{"compound": "C at an asymmetric GB (misorientation angle 70°, planes (10 -6 -4 1)/(8 -6 -2 -9)) in Ru (hcp)", "system": "lowest-energy configuration from the search, coverage 1.99 nm⁻²", "method": "DFT (PBEsol)", "remark": "not checked against measurements; the solute changed the boundary's structure; a lower structure may exist", "average segregation energy per solute atom (reference: most stable site in bulk Ru, negative if bound) [eV]": -1.62}